DFT results

TaNbCo4 (space group R-3m), -3% uniaxial strain along [1-100], other dimensions held by GGA-PBEsol → density of states within about 0.4 eV of the Fermi level 1.407 states/eV per atom, largest spin moment on one atom 0.001 μB, energy relative to the unstrained cell 17.17 meV/atom, uniaxial stress, positive in tension -15.33 GPa
Ca2KO6Os (space group Fm-3m, No. 225) by MACE-MPA-0 (machine-learned potential) (remark: without LO-TO splitting) → top optical phonon 841 cm-1